First-principles data

orthorhombic La₂CuZn₅ (Cmcm)
functional: r2SCAN
colour CIELAB (L*): 81
colour CIELAB (a*): 0.00
colour CIELAB (b*): 2
colour CIELAB (C*): 2

orthorhombic SrPdSn₆ (Amm2)
functional: r2SCAN
colour CIELAB (L*): 87
colour CIELAB (a*): 0.00
colour CIELAB (b*): 2
colour CIELAB (C*): 2

HfZrZn2In (Amm2)
functional: r2SCAN
colour CIELAB (L*): 77
colour CIELAB (a*): 1
colour CIELAB (b*): 1
colour CIELAB (C*): 1

monoclinic La₄IrSn (C2/c)
functional: r2SCAN
colour CIELAB (L*): 78
colour CIELAB (a*): 0.00
colour CIELAB (b*): 5
colour CIELAB (C*): 5

Rh2AgB (R-3m)
functional: r2SCAN
colour CIELAB (L*): 78
colour CIELAB (a*): 1
colour CIELAB (b*): 4
colour CIELAB (C*): 4

La3Pd2Cu3 (Cmcm)
functional: r2SCAN
colour CIELAB (L*): 74
colour CIELAB (a*): 7
colour CIELAB (b*): 3
colour CIELAB (C*): 7

cubic Y₃AlN (Pm3̄m)
functional: r2SCAN
colour CIELAB (L*): 79
colour CIELAB (a*): 4
colour CIELAB (b*): -3
colour CIELAB (C*): 5

orthorhombic Ag₅Au₆Ge (Immm)
functional: r2SCAN
colour CIELAB (L*): 88
colour CIELAB (a*): -1
colour CIELAB (b*): 14
colour CIELAB (C*): 14